Task: estimate the r²SCAN on r²SCAN+rVV10 geometries result for a Zr atom (in C2H7NOZr; bonded to O and N, and to 3 O of the surface) of the adsorbed product of the step (O)2Zr(NMe2)2* + H2O → (O)2Zr(NMe2)(OH)* + HNMe2 (earlier: Zr(NMe2)4 binds at O-H and loses NMe2 as HNMe2, then the grafted group loses NMe2 as HNMe2 to another O-H) on hydroxylated monoclinic ZrO2(-111), with 4.5 bridging OH per nm² (coverage 0.75 per nm²) (remark: the product may have lower forms).
Answer: Bader atomic charge q(Zr) in the electronic ground state 2.57 e, net Bader charge of the core-ionized zirconium atom, core-hole charge included 2.62 e and screening electrons gained by the adsorbate with the core hole (Bader count, which overstates charge transfer) 0.61